Calculated properties

- CaB4 in Pnma: MACE-MPA-0 (machine-learned potential) cell volume per atom 10 Å³ per atom
- Pd4Sr3BaTe4 in #5: MACE-MPA-0 (machine-learned potential) transverse acoustic velocity vT in polycrystalline form 1.752 km/s, elastic-constant Debye temperature TD 190.3 K
- ZnBe2Se3 in #9, (010) face, slab thickness = 16.9 Å: PBEsol E_surf 0.5 J m-2
- SrMoO3 in Imma: HSE06 (remark: doubtful: it includes the strain energy of another functional's geometry) formation energy from the elements -2.4 eV/atom; vs experimental value: SrMoO3 (Pm-3m): formation enthalpy = -1280 kJ/mol
- TiMn2CoO6 in #146, Mg substituting for Mn (site 1 of 2), substituted fraction x = 1/8: N12 (remark: doubtful) substitution energy -2.2 eV
- Hf3SSe3Te2 in P3m1, Cl substituting for S, 1 in 4: PET-OMat-S (machine-learned potential) (remark: doubtful: it includes the strain energy of another functional's geometry) substitution energy -0.1 eV
- BiSn2Ag in #63, (001) face, slab thickness = 17.1 Å: HSE06 calculated electronic band gap 0.0 eV
- Ag3Au in #63, (001) face, slab thickness = 9.4 Å: r2SCAN average DOS within approximately ±0.2 eV of the Fermi level 0.242 states/eV per atom
- MgBiO3 in R3: PBEsol modulus of rigidity (Hill average) 54.62 GPa, VRH-averaged elastic modulus E 141.7 GPa, C11 206.5 GPa, C12 100.1 GPa
- Sr2N2Cl in #15, neutral N vacancy defect, pure-element reservoirs, 30-atom supercell: PET-OMat-S (machine-learned potential) formation enthalpy 0.5 eV
- CaLaFe2O6 in R32, neutral Fe vacancy, 40-atom cell: r2SCAN+rVV10 (remark: doubtful) average DOS within approximately ±0.4 eV of the Fermi level 0.142 states/eV per atom, electron spin polarization in an energy window around EF 16.39 %
- ZnCuAs in #164, (0001) face, slab thickness = 14.4 Å: HSE06 work function Φ 5.2 eV
- InRh3Mg2 in #65, (010) face, slab thickness = 13.2 Å: PBEsol E_surf 1.8 J m-2
- black P in #64: HSEsol calculated max. energy gap near EF 0.320 eV, calculated occupied-unoccupied gap 0.320 eV; vs experimental value: band gap = 0.3 eV (black phosphorus, bulk)
- HCoOCl in #186, (11-20) face, slab thickness = 6.6 Å: HSE06 EA 3.6 eV
- Ga2Ag5Ba in #71, (010) face, slab thickness = 7.5 Å: r2SCAN mean nearest-neighbour distance 2.692 angstrom, geometric slab thickness excluding atomic radii 5.979 angstrom, shortest interatomic distance 2.556 angstrom
- hexagonal NiSrO3 in #194: HISS+SOC average electron effective mass 1.25 mₑ
- Ta2HfC2 in #71, (010) face, slab thickness = 6.5 Å: HSE06 (remark: doubtful: it includes the strain energy of another functional's geometry) E_surf 2.4 J m-2
- GaAlSe3, sheet: HSE06 calculated max. energy gap near EF 2.613 eV, calculated occupied-unoccupied gap 2.613 eV
- CaMgPt2Al2 in P-3m1: MACE-MPA-0 (machine-learned potential) cell volume per atom 19 Å³ per atom
- RhCaGe2 in #12, Cu substituting for Rh, substituted fraction x = 1/8: rev-vdW-DF2 average DOS within approximately ±0.4 eV of the Fermi level 0.471 states/eV per atom
- AlRh2Nb, (110)-oriented film, about 8 Å thick, with gallium in place of the outermost aluminum: BEEF-vdW average DOS within approximately ±0.2 eV of the Fermi level 0.870 states/eV per atom
- W5NbTa4 in #65: PET-MAD-S 1.6 (machine-learned potential) formation energy from the elements -0.1 eV/atom
- Cu5Pt4 in #139: PET-OMat-S (machine-learned potential) frequency of the lowest Γ-point optical mode (negative values denote imaginary frequencies) 86.93 cm⁻¹